BEEF-vdW predicts that Si2Te3 [P-31m] has an average volume per atom of 29.7 Å^3/atom. DFT (r2SCAN) predicts that C40 VSi2 (+2.4% axial strain in the [11-20] direction) has an average DOS within approximately ±0.2 eV of the Fermi level of 0.527 states/eV per atom, an E_strained − E_unstrained of 8.105 meV atom⁻¹ and a uniaxial stress (tension positive) of 8.497 GPa. N12 predicts that In5N4As [I-4m2] has a calculated energy gap of 0.00 eV. hybrid DFT (HSE06) gives WAlO4 [C2/m] (under biaxial strain of +0.5% in the (010) plane) a longest center-to-vertex distance in the W coordination polyhedron of 2.020 Å and a strain component in the direction normal to (010) of -0.288 %. DFT (PBEsol) gives Ti3Ir2AgGaAl2 [Amm2] a θD from the mean sound velocity of 407.6 K. DFT (r2SCAN) predicts that LaY2NC2 [P-3m1] (+2% biaxial strain in the (0001) plane, other dimensions held) has an average DOS within approximately ±0.2 eV of the Fermi level of 1.038 states/eV per atom, an E_strained − E_unstrained of 11.92 meV atom⁻¹ and a direction-averaged in-plane stress σip (positive for tension) of 5.337 GPa. LAK predicts that Y2CuGa [Fm-3m] has an average DOS within approximately ±0.2 eV of the Fermi level of 0.581 states/eV per atom and a ⟨vF⟩ of 3.519 10⁵ m/s. DFT (r2SCAN) gives chalcopyrite CuInTe2 (ε = -3% along [100], all other strain components zero) a lowest optical phonon frequency at Γ (imaginary shown as negative) of 48.38 1/cm.